SrMgAuGa (R3m, No. 160) / MACE-MPA-0 (machine-learned potential) / elastic constant C44 14.20 GPa / Poisson's ratio (Hill average) 0.248 / longitudinal speed of sound in a polycrystal 2.782 km/s / transverse speed of sound in a polycrystal 1.611 km/s / elastic Debye temperature 179.2 K